Calculated properties

Mg3ZnF8 (Imm2) was studied in PBEsol (remark: doubtful), where its directional harmonic mean hole mass ⟨1/m_h*⟩⁻¹ equals 4.667 m0. Within PBEsol, HfZnO3 (R32) (+2.25% uniaxial strain along [0001], other dimensions held) is found to have an average nearest-neighbor distance of 2.028 Å, a shortest Hf–neighbor distance in the first coordination shell of 2.035 Å and a first-shell Hf bond distance (max.) of 2.173 Å. Within PBEsol, SiC (P63/mmc) is found to have a crystallographic density D_x of 3.987 g/cm^3, an average nearest-neighbor distance of 2.029 Å, a lattice parameter along the a axis of 2.852 Å, a lattice constant c of 4.740 Å and a shortest distance between silicon and a neighbouring atom of 2.029 Å. When SiC (2H wurtzite, P63mc) is measured, the density is 3.2 g/cm³ (single crystal, X-ray density, X-ray diffraction). Zr5VC4 (P-3m1) was studied in PBE (remark: doubtful: it includes the strain energy of another functional's geometry), where its enthalpy of formation equals -0.6 eV per atom.